Calculated properties

In on Si's site with added H near the interface of SiO2 on Si(001), 3.6 Å into the Si from interface 1 / DFT-r2SCAN (remark: one site in one model; not checked against measurements) / binding energy (positive = bound) relative to interstitial H located 7.1 Å into the Si, with the Fermi level at the Si valence band maximum: 1.06 eV / binding energy relative to interstitial H at a depth of 7.1 Å in the Si (positive if bound) with the Fermi level at Si midgap: 1.19 eV / E_bind w.r.t. interstitial H lying 7.1 Å into the Si (εF = E_CBM of Si, positive if exothermic): 0.83 eV